ScF3(100) surface at a six-coordinate site, reaction Sc* + NH3(g) → Sc(NH3)* at a top Sc atom (originally bonded to 6 F), 1.62 nm² cell
functional: RPBE//r2SCAN+rVV10
remark: not checked against measurements; a state may be metastable
energy of reaction for ligand uptake: -0.77 eV

bare MgO(100), reaction MgCl2(THF)* + THF(g) → MgCl2(THF)2* at a top Mg atom (originally bonded to 5 O), 1.41 nm² cell
functional: RPBE//r2SCAN+rVV10
remark: not checked against measurements; a state may be metastable
energy of reaction for ligand uptake: 0.72 eV

a-GaF3, reaction Ga(PMe3)* + PMe3(g) → Ga(PMe3)2* at a top Ga atom (originally bonded to 5 F), 1.39 nm² cell
functional: ωB97M-V//r2SCAN+rVV10
remark: not checked against measurements; a state may be metastable; one site of one small amorphous model
energy of reaction for ligand uptake: -1.76 eV

GaN(0001) at θ(Cl) = 0.75 ML with respect to top-layer Ga, reaction Ga(dmae)* + Cl* + Hdmae(g) → Ga(dmae)2* + HCl(g) (dmae = 2-dimethylaminoethoxide) at a top Ga atom (originally bonded to 3 N and 2 Cl), 1.05 nm² cell
functional: RPBE//r2SCAN+rVV10
remark: not checked against measurements; a state may be metastable; crowded by its periodic images; the polar slab has an unscreened field
energy of reaction for ligand uptake: 1.11 eV

(10-14) surface of CoCl2 with one extra CoCl2 unit, reaction Co(hfac)* + Cl* + Hhfac(g) → Co(hfac)2* + HCl(g) at the added Co atom (originally bonded to 4 Cl), 1.49 nm² cell
functional: ωB97M-V//r2SCAN+rVV10
remark: not checked against measurements
energy of reaction for ligand uptake: -0.19 eV

sixfold-coordinated site on the α-AlF3 (01-12) surface, reaction Al(THF)* + THF(g) → Al(THF)2* at a top Al atom (originally bonded to 6 F), 1.92 nm² cell
functional: RPBE//r2SCAN+rVV10
remark: not checked against measurements; a state may be metastable
energy of reaction for ligand uptake: 0.17 eV

Ni(111) with one atom added on the surface, reaction Ni(PF3)3* + PF3(g) → Ni(PF3)4* at the added Ni atom (originally bonded to 3 Ni), 1.30 nm² cell
functional: r2SCAN+rVV10
remark: not checked against measurements; a state may be metastable
energy of reaction for ligand uptake: 0.47 eV

surface-fluorinated monoclinic HfO2(-111) (F coverage: 18.3 atoms/nm²), reaction Hf(hfac)3* + F* + Hhfac(g) → Hf(hfac)4* + HF(g) at a top Hf atom (originally bonded to 6 F; already out on the surface, 6.3 Å from its lattice site), in a rebuilt form of the surface, 1.31 nm² cell
functional: rev-vdW-DF2//r2SCAN+rVV10
remark: not checked against measurements; crowded by its periodic images; the surface has many rebuilt forms, and lower ones may exist; the surface is metastable, as it has a lower form
energy of reaction for ligand uptake: 0.34 eV

SrF2(111), reaction Sr* + F* + iPrOH(g) → Sr(OiPr)* + HF(g) at a top Sr atom (originally bonded to 7 F), 1.29 nm² cell
functional: HSE06-D3(BJ)//r2SCAN+rVV10
remark: not checked against measurements
energy of reaction for ligand uptake: 0.57 eV

β-ZrF4 (100) facet, reaction Zr* + F* + CH3COOH(g) → Zr(CH3COO)* + HF(g) at a top Zr atom (originally bonded to 6 F), 1.54 nm² cell
functional: r2SCAN+rVV10
remark: not checked against measurements
energy of reaction for ligand uptake: -0.70 eV

bare bixbyite In2O3(111), reaction InCl3(CO)* + CO(g) → InCl3(CO)2* at a top In atom (originally bonded to 5 O), 1.78 nm² cell
functional: ωB97M-V//r2SCAN+rVV10
remark: not checked against measurements; a state may be metastable
energy of reaction for ligand uptake: -0.32 eV

β-Si3N4(0001) with 6.0 F and 6.0 NH per nm², reaction Si* + F* + Hacnac(g) → Si(acnac)* + HF(g) (acnac = 4-iminopent-2-en-2-olate) at a top Si atom (originally bonded to 3 N and 1 F), 1.50 nm² cell
functional: ωB97M-V//r2SCAN+rVV10
remark: not checked against measurements
energy of reaction for ligand uptake: 0.59 eV

α-PdCl2(110), reaction Pd* + Cl* + CF3COOH(g) → Pd(CF3COO)* + HCl(g) at a top Pd atom (originally bonded to 4 Cl), 1.55 nm² cell
functional: r2SCAN+rVV10
remark: not checked against measurements
energy of reaction for ligand uptake: 0.65 eV

bare bixbyite Y2O3(111) surface, reaction Y(dmae)2* + Hdmae(g) → Y(dmae)3* + H* (on O) (dmae = 2-dimethylaminoethoxide) at a top Y atom (originally bonded to 5 O), 1.94 nm² cell
functional: HSE06-D3(BJ)//r2SCAN+rVV10
remark: not checked against measurements; a state may be metastable
energy of reaction for ligand uptake: -1.94 eV

α-Al2O3(0001) slab with a fluorinated surface holding 10.2 F per nm², reaction Al* + F* + CH3COOH(g) → Al(CH3COO)* + HF(g) at a top Al atom (originally bonded to 3 F and 3 O), in a rebuilt form of the surface, 1.37 nm² cell
functional: rev-vdW-DF2//r2SCAN+rVV10
remark: not checked against measurements; the surface has many rebuilt forms, and lower ones may exist
energy of reaction for ligand uptake: -1.22 eV

CuCl(110), reaction Cu* + Cl* + HNMe2(g) → Cu(NMe2)* + HCl(g) at a top Cu atom (originally bonded to 3 Cl), 1.60 nm² cell
functional: rev-vdW-DF2//r2SCAN+rVV10
remark: not checked against measurements; the whole slab distorted, so it may not be the real surface
energy of reaction for ligand uptake: 0.75 eV

InF3(01-12), reaction In(N2H4)* + N2H4(g) → In(N2H4)2* at a top In atom (originally bonded to 6 F), 1.17 nm² cell
functional: HSE06-D3(BJ)//r2SCAN+rVV10
remark: not checked against measurements; a state may be metastable
energy of reaction for ligand uptake: -1.17 eV

CuBr(110), reaction Cu(py)* + pyridine(g) → Cu(py)2* (py = pyridine) at a top Cu atom (originally bonded to 3 Br), 1.78 nm² cell
functional: HSE06-D3(BJ)//r2SCAN+rVV10
remark: not checked against measurements; the whole slab distorted, so it may not be the real surface
energy of reaction for ligand uptake: -0.27 eV

fluorinated anatase TiO2(101) at 10.3 F/nm², reaction Ti* + F* + H2(g) → TiH* + HF(g) at a top Ti atom (originally bonded to 4 O and 2 F), 1.16 nm² cell
functional: RPBE//r2SCAN+rVV10
remark: not checked against measurements; a state may be metastable
energy of reaction for ligand uptake: 1.53 eV

HfF4(-111), reaction HfH2* + F* + SiH4(g) → HfH3* + SiH3F(g) at a top Hf atom (originally bonded to 6 F), 1.78 nm² cell
functional: ωB97M-V//r2SCAN+rVV10
remark: not checked against measurements
energy of reaction for ligand uptake: 0.88 eV

CoF2(110), reaction Co* + F* + HCl(g) → CoCl* + HF(g) at a top Co atom (originally bonded to 5 F), 1.25 nm² cell
functional: HSE06-D3(BJ)//r2SCAN+rVV10
remark: not checked against measurements
energy of reaction for ligand uptake: -0.48 eV

MgF2(110), reaction Mg* + THF(g) → Mg(THF)* at a top Mg atom (originally bonded to 5 F), 1.58 nm² cell
functional: RPBE//r2SCAN+rVV10
remark: not checked against measurements
energy of reaction for ligand uptake: -0.45 eV

(010) surface of YF3 with one extra YF3 unit, reaction Y* + F* + Hacac(g) → Y(acac)* + HF(g) at the added Y atom (originally bonded to 6 F), 1.66 nm² cell
functional: ωB97M-V//r2SCAN+rVV10
remark: not checked against measurements
energy of reaction for ligand uptake: -0.55 eV

CdF2(111), reaction CdBr* + F* + SiBr4(g) → CdBr2* + SiFBr3(g) at a top Cd atom (originally bonded to 7 F), 1.50 nm² cell
functional: r2SCAN+rVV10
remark: not checked against measurements
energy of reaction for ligand uptake: -1.49 eV